Calculated properties

Calculations on the initial uptake of tetrakis(dimethylamido)hafnium after the inhibitor benzotriazole (100 Pa; a layer with a one-molecule gap in each cell wherever it stays) on pristine W(110) compared with an amorphous Si3N4 surface carrying 4.3 NH2 and 4.3 NH groups per nm² (precursor at 10 Pa) with transition-state theory on r²SCAN+rVV10 (no better than guessing on published processes) (remark: this method missed its lab check on sticking probabilities; first steps on ideal surfaces, not a film's selectivity; one patch of a glass that a learned potential made; the slab has a lower form; this approach missed its lab check on selectivity; uptake on Si3N4 may be too low; uptake on W(110) may be too high) yield a log10 of the uptake rate on W(110) over that on Si3N4 (150 °C) of 17.2, a log10 of the uptake rate on W(110) over that on Si3N4 (250 °C) of 16.0 and a log10 of the uptake rate on W(110) over that on Si3N4 (350 °C) of 15.1.
Calculations on the [TeO(H3SiO4)(OH)4]⁻ anion in water (octahedral, singlet, ligand bound by 1 O, protonated at O ×3; ligand, in any protonation state: silicate) with ωB97M-V/SMD//B3LYP-D4 with no outer waters yield a Wiberg bond order from Te to the ligand's O of 0.49, a Wiberg bond order from Te to oxo of 0.88, a lowest Wiberg bond order from Te to hydroxide of 0.56 and a highest Wiberg bond order from Te to hydroxide of 0.58.
With LAK on r²SCAN geometries, we obtain for an O atom (bonded to 3 Ga; 2.96 Å from the defect) at an O vacancy (charge 0; the missing O was bonded to 1 In and 2 Ga; nearest metals Ga at 1.3 Å, Ga at 1.6 Å, In at 2.2 Å, In at 3.4 Å and Ga at 3.4 Å) in a-In–Ga–Zn–O with cation ratio In:Ga:Zn = 1:4:1 (remark: such values missed their lab check; a learned potential made the glass) a quadrupole coupling C_Q of ¹⁷O of 5.59 MHz.
With r²SCAN on r²SCAN+rVV10 geometries, we obtain for a C atom (bonded to 3 H and C) of gaseous N,N'-dimethylacetamidine (HMe-amd) (isolated molecule) a Bader charge of C (ground state) of 0.00 e and a Bader charge of C (with the core hole, counting its charge) of -1.09 e.
With HSE06 ΔSCF on r²SCAN geometries, we obtain for an oxygen divacancy (VO–VO) in sinoite (disilicon dinitride oxide) (charge 0, atom: Si with 3 N at 1.75 to 1.76 Å, 1.4 Å from the defect) (remark: such values missed their lab check; the frozen core may make Si's shifts 10 to 20% too large) a core-level Si 2p binding-energy shift (relative to the perfect crystal) of -0.48 eV.
Calculations on the gas-phase reaction GaCl2(NH2) → GaCl(NH2) + Cl with a collision-limit estimate on CCSD(T)//PBE0-D3(BJ) (remark: not checked against measurements) yield a log10 of an upper bound on the high-pressure rate constant in s⁻¹ (200 °C) of -29.5, a log10 of an upper bound on the high-pressure rate constant in s⁻¹ (300 °C) of -21.3 and a log10 of an upper bound on the high-pressure rate constant in s⁻¹ (400 °C) of -15.6.
With LDA on r²SCAN+rVV10 geometries, we obtain for a free-standing (100) film of 6 cation layers cut from cubic (fluorite, Fm-3m) CeO2 (with 3 H2O taken up on each face per 29 Å² cell) (remark: the same calculation in r2SCAN+rVV10 missed its lab check) a surface energy (mean of both faces, relative to the crystal and free H2O at 0 K) of -0.72 J/m2 and an energy change from the bare film (per H2O taken up, negative if favorable) of -1.612 eV.
Calculations on Ba-substituted perovskite SrTiO3 (3 Ba on Sr sites per 4 formula units) (lowest arrangement found, (001) film at -1% biaxial strain, space group Pm, pseudocubic axes a ≤ b) with r²SCAN+rVV10 (remark: not checked against measurements; functionals give different space groups; for one orientation of the dopants; omits the quantum motion that keeps real SrTiO3 non-polar; includes local shifts around the defects) yield a mean polar displacement of Ti along a of 0.037 Å, a mean polar displacement of Ti along b of 0.037 Å and a mean polar displacement of Ti along c of 0.146 Å.